Computed values

PBEsol ΔSCF on r2SCAN geometries gives a complex of O-site F and Mg-site Li in magnesium oxide (charge 0, atom: O with 1 Li at 2.00 Å and 5 Mg at 2.04 to 2.08 Å, 2.0 Å from the defect) (remark: such values missed their lab check) a ΔBE(O 1s) vs. defect-free bulk of -0.31 eV.